Calculated properties

1. GaAl2BN4 (space group I-42m): AM05 (remark: doubtful: it includes the strain energy of another functional's geometry) ΔE relative to the I4̄ configuration -21.94 meV/atom
2. Ag₂CdGeSe₄ (space group Fmm2, no. 42): PBE+D3(BJ) ΔE relative to the I4̄ configuration 8.735 meV/atom
3. cadmium indium telluride (CdIn₂Te₄) (space group Fmm2, no. 42): DFT-r2SCAN ΔE relative to the I4̄ configuration 3.677 meV/atom
4. ordered MgSn₀.₅Si₀.₅N₂ (space group I4̄2m, no. 121): SCAN (remark: doubtful: it includes the strain energy of another functional's geometry) ΔE relative to the I4̄ configuration 24.55 meV/atom
5. AgCuIn₂Se₄ (silver copper indium selenide) (space group Aem2, no. 39): DFT-r2SCAN (remark: doubtful: it includes the strain energy of another functional's geometry) ΔE relative to the I4̄ configuration 32.33 meV/atom
6. HgGa2S4 (space group Aem2): DFT-PBE (remark: doubtful: it includes the strain energy of another functional's geometry) ΔE relative to the I4̄ configuration 20.75 meV/atom
7. NaLiGa2Te4 (space group I-42m): PW91 (remark: doubtful: it includes the strain energy of another functional's geometry) ΔE relative to the I4̄ configuration 39.82 meV/atom
8. BaSrTiSnO₆ (space group P4/nmm, no. 129): rigid-ion Morse (force field) (remark: doubtful: the cells may differ in a second way, such as a distortion that only some of them made, so their differences needn't come from the stated change) ΔE relative to the I4̄ configuration -4.159 meV/atom
9. zinc gallium selenide (ZnGa₂Se₄) (space group Fmm2, no. 42): DFT-PBEsol ΔE relative to the I4̄ configuration 5.744 meV/atom
10. zinc thiogallate (ZnGa₂S₄) (space group Ama2, no. 40): DFT-PBEsol (remark: doubtful: it includes the strain energy of another functional's geometry) ΔE relative to the I4̄ configuration 18.76 meV/atom
11. LiCuGa₂S₄ (lithium copper gallium sulfide) (space group Aem2, no. 39): PBE+D3(BJ) (remark: doubtful: it includes the strain energy of another functional's geometry) ΔE relative to the I4̄ configuration 43.61 meV/atom
12. ZnIn2Se4 (space group Ama2): r2SCAN0 (remark: doubtful: it includes the strain energy of another functional's geometry) ΔE relative to the I4̄ configuration 12.82 meV/atom
13. ordered CuIn₀.₅Ga₀.₅Se₂ (space group Fmm2, no. 42): AM05 (remark: doubtful: it includes the strain energy of another functional's geometry) ΔE relative to the I4̄ configuration 0.421 meV/atom
14. ZnGa2Te4 (space group Ama2): PET-OMat-S (machine-learned potential) ΔE relative to the I4̄ configuration 13.17 meV/atom